crystal & system & theory & remark & result \\
\hline
bare Pnma-NiSi(010) (shortest cell edge along b) & surface Si atom (bonded to 4 Ni and Si, and to F of the adsorbate; 0.1 Å above the adsorbate-free surface's top heavy atom; one of 2 alike) beside reacted octafluorocyclobutane (split into C4F6 (with no bond to the surface) and 2 × F (on Si)), surface coverage 0.89 nm⁻² & PBEsol ΔSCF on r²SCAN+rVV10 geometries & its lab check passed, but had no case like this; the thin slab distorts; the surface is metastable, as it has a lower form; other products may be lower & E_B(Si 2p3/2) (E_F = 0, calibrated to one experimental line) 100.17 eV; ΔBE(Si 2p3/2) vs. the substrate peak 0.40 eV \\
bare Si(100), with buckled dimers (p(2×2)) & surface Si atom (bonded to 3 Si, and to Ta of the adsorbate; 0.3 Å below the adsorbate-free surface's top heavy atom) beside intact adsorbed TaF5, coverage 0.85 per nm² & HSE06 ΔSCF on r²SCAN+rVV10 geometries & its lab check passed, but had no case like this; partly dissociated, with a bond stretched by over 18% & Si 2p3/2 XPS peak position on a binding-energy scale zeroed at the adsorbate-free surface's vacuum level and calibrated with one measured line 104.08 eV; ΔBE(Si 2p3/2) vs. the substrate peak -0.21 eV \\
bare (111)-oriented rhodium surface & Si atom (in C4H12N2Si; bonded to 2 N, and to 3 Rh of the surface) of reacted SiH2(NMe2)2 (split into C4H12N2Si (on Rh) and 2 × H (on Rh)), surface coverage 1.01 nm⁻² & PBEsol ΔSCF on r²SCAN+rVV10 geometries & its lab check passed, but had no case like this; other products may be lower & E_B(Si 2p3/2) (E_F = 0, calibrated to one experimental line) 100.01 eV \\
hydroxylated monoclinic HfO2 (-111) facet with 2.3 terminal OH and 2.3 μ-OH groups per nm² & Si atom (bonded to 3 H and N, and to O of the surface) of intact adsorbed SiH3(NiPr2), surface coverage 0.76 nm⁻² & r²SCAN ΔSCF on r²SCAN+rVV10 geometries & its lab check passed, but had no case like this & Si 2p3/2 XPS peak position on a binding-energy scale zeroed at the adsorbate-free surface's vacuum level and calibrated with one measured line 105.89 eV \\